First-principles data

crystal & symmetry & system & method & remark & result \\
\hline
quartz (SiO2) & P3_221, no. 154 & pair made of a substitutional carbon impurity at the silicon site and a substitutional aluminum impurity at the silicon site, charge -1, C1 symmetry, local vibrational mode: the 5th highest of 5, in a phonon gap & DFT-r2SCAN & - & fractional contribution of the defect's carbon atom to the kinetic energy of the mode 0.65; fraction of the mode's kinetic energy on one O atom 1.43 Å from the defect C atom 0.07; fraction of the mode's kinetic energy on one O atom 1.41 Å from the defect C atom 0.07; mode KE fraction on one nearby Si 0.03; fraction of the mode's kinetic energy on one O atom 1.32 Å from the defect C atom 0.02; fraction of the mode's kinetic energy on one O atom 1.42 Å from the defect C atom 0.02 \\
amorphous HfO2 surface bearing 6.7 OH groups per nm² & - & reaction O-H* + HfCp2Cl2 → O-Hf(C5H5)Cl2* + CpH (HfCp2Cl2 = dichlorobis(cyclopentadienyl)hafnium) at a full inhibitor layer of aniline (bound by aniline + OH* → C6H6N* + H2O; 4.2 per nm²), 1.19 nm² cell, gas at 10 Pa & transition-state theory on r2SCAN+rVV10 & not checked against measurements; from a constrained structure, not a true saddle; one patch of a glass that a learned potential made; with estimated vibrations & base-10 logarithm of the Arrhenius A factor for reaction from the adsorbed precursor state in s⁻¹ at 250 °C 11.6; base-10 logarithm of the unimolecular rate constant from the adsorbed state in s⁻¹ at 250 °C -42.7 \\